Simulation summary

Within MACE-MPA-0 (machine-learned potential), the (10-11) surface of Fe6Ga (R-3m) (10.2 Å film) is found to have a surface energy of 2.61 J/m2.
Within PBEsol, Sn_Ga in B2 Co1 Ga1 O6 (R-3) (1 in 4) (remark: doubtful: the cells may be in different spin or electronic states, so their differences needn't come from the stated change) is found to have a net spin moment of the cell of 15 μB and a largest spin moment on one atom of 2.900 μB.
Within SCAN, V_Ge (q = 0) (next to 3 Ge and 1 Si) in ordered Si0.5Ge0.5 (Imm2) (32-atom cell, Ge-rich) (remark: doubtful: it includes the strain energy of another functional's geometry) is found to have a defect formation energy of 3.12 eV.
Within HSE06+D3(BJ), a two-dimensional (2D) nanosheet of ordered Hf0.25Zr0.75S2 (P2/m) (2 layers) is found to have a calculated smallest direct gap of 1.966 eV and a hole mass (harmonic mean over directions) of 0.275 m_e.
Within SCAN+rVV10, Ir_Sn in alpha-tin monosulfide (Pnma) (1 in 16) (remark: doubtful: it includes the strain energy of another functional's geometry) is found to have a substitution energy of 2.72 eV.
Within WC, Mg2CuAl (P4mm) (remark: doubtful: it includes the strain energy of another functional's geometry) is found to have an energy of formation of -0.06 eV/atom.
I_S (site 3 of 3) in Hf2 Pt1 S6 (P-3m1) (1 in 24) was studied in r²SCAN+D3(BJ), where its lattice constant a equals 3.597 Å, its lattice constant c equals 17.32 Å, its mean distance from the doped site to its 3 nearest neighbours equals 2.926 Å and its change in volume per atom equals 2.114 %.
Pd3 Ta2 (110) (I4/mmm) (6.0 Å film) was studied in HSEsol (remark: doubtful: it includes the strain energy of another functional's geometry), where its surface energy equals 2.41 J/m2.